| Formula | Space group | Case | Functional | Remark | Result |
|---|---|---|---|---|---|
| Cs3PbMn2Cl9 | P-3m1 | - | r²SCAN + SOC | - | orbital contribution to the Mn magnetic moment with spins oriented along the c axis 0.006 Bohr magnetons; manganese orbital moment m_orb for S ∥ a 0.006 Bohr magnetons |
| Ca3Ge3Mo2O12 | Ia-3d | absolute temperature 300 K | r²SCAN+U | - | wavenumber below which modes carry 50% of the heat in a polycrystal with 100 nm grains 83 cm-1; wavenumber below which modes carry 90% of the heat in a polycrystal with 100 nm grains 200 cm-1 |
| CaCoP4O12 | C2/c | at 300 K | r²SCAN+U | - | ω at 90% κ_ph accumulation 204 cm-1 |
| Fe5Al | Cmmm | - | r²SCAN + SOC | - | magnetic anisotropy energy density 0.66 MJ/m³; magnetocrystalline anisotropy (MCA) 0.059 meV per magnetic atom; anisotropy field B_a 0.80 T; hardness parameter κ 0.44; theoretical (BH)_max 798 kJ/m³ |
| Mg4VRh5 | P4/mmm | - | DFT-r2SCAN | - | Curie temperature T_C 63 K |
| Ti2TaO6 | P42nm | - | r²SCAN+U shifted to the HSE06 gap | - | optical constant n at 589 nm 2.71; double refraction for 589 nm light 0.054 |
| SrEuAg2Te2F2 | P4mm | - | r²SCAN+U | - | Curie–Weiss temperature -4.3 K |
| Li2NiRhO4 | P2/m | - | DFT-HSE06 | - | largest magnitude of the magnetisation integrated over one Ni-centred atomic sphere 1.65 Bohr magnetons; largest magnitude of the magnetisation integrated over one Rh-centred atomic sphere 0.55 Bohr magnetons |
| CrNi2Ir | Pmm2 | - | DFT-r2SCAN | - | electric field gradient V_zz at Ir 8.77 ×10²¹ V/m²; EFG asymmetry (Ir) 0.89 |
| Mg2PdAu | P4/mmm | - | DFT-r2SCAN | - | electric field gradient V_zz at Au 9.12 ×10²¹ V/m²; EFG asymmetry (Au) 0.00; magnitude of the Au quadrupole coupling constant 121 MHz; highest pure quadrupole resonance frequency of gold 60.3 MHz |
| InIrO4 | P2/c | - | DFT-r2SCAN | - | magnitude of the Ir quadrupole coupling constant 209 MHz; highest pure quadrupole resonance frequency of iridium 116 MHz |
| LaPdScSe3 | P21/m | holes | r²SCAN + SOC | The undoped crystal's own electrons and holes change the coefficient by 10 μV/K or more up to 10²⁰ per cm³ at 300 K, up to 10²⁰ at 600 K and up to 10²⁰ at 900 K, and the second set's often at heavier doping and lower temperature too. Those values, of which some even have their sign reversed, hang on the overlap, and on giving electrons and holes the same relaxation time. r2SCAN can close a real gap. HSE06 gives these bands a gap of 0.21 eV | thermoelectric power at 300 K and a carrier density of 1e+21 cm⁻³ 4 μV/K |